{"formula": "trigonal GaAlAsSb", "sg": "P3m1", "case": "biaxial ε∥ = -2%, (0001) plane", "xc": "rev-vdW-DF2", "hole effective mass mh* harmonically averaged over directions [mₑ]": 0.157}
{"formula": "orthorhombic CaSnHf2O6", "sg": "Amm2", "xc": "PBEsol", "hole effective mass mh* harmonically averaged over directions [mₑ]": 0.700}
{"formula": "tetragonal SrPbTi2O6", "sg": "P4/mmm", "case": "lattice fixed to that of SrPbSn2O6", "xc": "PBE", "remark": "doubtful", "hole effective mass mh* harmonically averaged over directions [mₑ]": 1.610}
{"formula": "cubic CdZnAl4O8", "sg": "F-43m", "case": "uniaxial strain ∥ [110]: +1.5%", "xc": "LDA", "remark": "doubtful", "hole effective mass mh* harmonically averaged over directions [mₑ]": 0.867}
{"formula": "tetragonal WSO6", "sg": "P4mm", "xc": "revTPSS", "remark": "doubtful", "hole effective mass mh* harmonically averaged over directions [mₑ]": 1.447}
{"formula": "monoclinic In3Al2P3As2", "sg": "Cm", "case": "biaxial ε∥ = +1.5%, (001) plane", "xc": "PBEsol", "hole effective mass mh* harmonically averaged over directions [mₑ]": 0.173, "total energy per atom referenced to zero strain [meV per atom]": 3.767, "average in-plane stress (σxx + σyy)/2 (tensile > 0) [GPa]": 1.657}
{"formula": "WMoTe4", "case": "atomically thin sheet, uniaxially strained by +1.5% along a shortest lattice vector", "xc": "PBE", "hole effective mass mh* harmonically averaged over directions [mₑ]": 0.523, "total energy per atom referenced to zero strain [meV per atom]": 1.870, "in-plane uniaxial stress (+ tensile, − compressive) [N/m]": 1.156}
{"formula": "rhombohedral InAlO3", "sg": "R32", "xc": "PBE+D3(BJ)", "remark": "doubtful", "hole effective mass mh* harmonically averaged over directions [mₑ]": 1.725}
{"formula": "orthorhombic Zn5S3SeTe", "sg": "C222_1", "xc": "vdW-DF-cx", "hole effective mass mh* harmonically averaged over directions [mₑ]": 0.397, "ΔE relative to the Imm2 configuration [meV per atom]": -1.920}
{"formula": "MgZn4O5", "sg": "I-4m2", "case": "at 5 GPa", "xc": "PBEsol", "hole effective mass mh* harmonically averaged over directions [mₑ]": 0.658}
{"formula": "orthorhombic SrAl2HfO6", "sg": "Imm2", "case": "biaxial ε∥ = -0.8%, (001) plane", "xc": "PBE", "remark": "doubtful", "hole effective mass mh* harmonically averaged over directions [mₑ]": 1.196}
{"formula": "ScInGaN3", "sg": "Cm", "xc": "LAK", "remark": "doubtful", "hole effective mass mh* harmonically averaged over directions [mₑ]": 0.611}
{"formula": "cubic MgZnAl4O8", "sg": "F-43m", "xc": "SCAN", "remark": "doubtful", "hole effective mass mh* harmonically averaged over directions [mₑ]": 1.098}
{"formula": "monoclinic MgZnW2O8", "sg": "P2", "case": "uniaxial strain ∥ [001]: +1.2%", "xc": "PBEsol", "remark": "doubtful", "hole effective mass mh* harmonically averaged over directions [mₑ]": 2.333}
{"formula": "SnGeSi2O8", "sg": "P3", "case": "at 8 GPa", "xc": "r2SCAN+D3(BJ)", "remark": "doubtful", "hole effective mass mh* harmonically averaged over directions [mₑ]": 1.078}
{"formula": "monoclinic SnSi7C8", "sg": "Cm", "xc": "PBE", "hole effective mass mh* harmonically averaged over directions [mₑ]": 0.684}
{"formula": "trigonal InGaAlN3", "sg": "P3m1", "xc": "PBEsol", "hole effective mass mh* harmonically averaged over directions [mₑ]": 0.562, "VRH shear modulus G [GPa]": 83.24, "Hill-averaged Young's modulus [GPa]": 214.4, "elastic stiffness c11 [GPa]": 283.4, "elastic stiffness c12 [GPa]": 112.0}
{"formula": "rhombohedral PTO (PbTiO3)", "sg": "R32", "xc": "PBE", "hole effective mass mh* harmonically averaged over directions [mₑ]": 0.463}
{"formula": "AuP2SbSe6", "sg": "C2", "case": "on the lattice of AgP2SbSe6", "xc": "LDA", "hole effective mass mh* harmonically averaged over directions [mₑ]": 0.566}
{"formula": "monoclinic Sn2GeSi3N8", "sg": "Pm", "case": "uniaxial strain ∥ [001]: -2.4%", "xc": "PBE", "remark": "doubtful", "hole effective mass mh* harmonically averaged over directions [mₑ]": 1.649}
{"formula": "tetragonal CsRbCl2", "sg": "P4/mmm", "xc": "PBE+D3(BJ)", "remark": "doubtful", "hole effective mass mh* harmonically averaged over directions [mₑ]": 1.706}
{"formula": "rhombohedral Cu3TeS3Cl", "sg": "R3m", "case": "biaxial ε∥ = -0.8%, (10-10) plane", "xc": "LAK", "remark": "doubtful", "hole effective mass mh* harmonically averaged over directions [mₑ]": 0.771}
{"formula": "YSi2NbO8", "sg": "I-4", "case": "+1.5% biaxial strain in the (100) plane, other dimensions held", "xc": "PBEsol", "hole effective mass mh* harmonically averaged over directions [mₑ]": 1.476, "total energy per atom referenced to zero strain [meV per atom]": 6.035, "average in-plane stress (σxx + σyy)/2 (tensile > 0) [GPa]": 6.795}
{"formula": "rhombohedral Sc3InN4", "sg": "R-3m", "case": "uniaxial strain ∥ [1-100]: +2.4%", "xc": "PBE", "hole effective mass mh* harmonically averaged over directions [mₑ]": 0.404, "total energy per atom referenced to zero strain [meV per atom]": 6.645, "uniaxial stress σ (positive in tension) [GPa]": 7.496}